First-principles data

| Formula | Symmetry | Case | Functional | Remark | Result |
|---|---|---|---|---|---|
| wurtzite ZnO | P63mc | interstitial N, charge 0, Cs symmetry, local vibrational mode: the 3rd highest of 3, in a phonon gap | HSE06 at r²SCAN's lattice | its lab check passed, but had no case like this | harmonic frequency 337 1/cm |
| uncovered (0001) face of cobalt | - | band of the Co-S stretch of S bonded to C and three Co (mixed with the motion of the slab's own bonds; one mode per cell) at the reacting site after the step EtSH → SEt* + H* (EtSH dissociates at a bond to H), 0.8 nm² surface cell | r²SCAN+rVV10 | such values missed their lab check in r2SCAN+rVV10; the product may have lower forms | harmonic vibrational frequency 327 1/cm; harmonic frequency with H replaced by D 320 1/cm |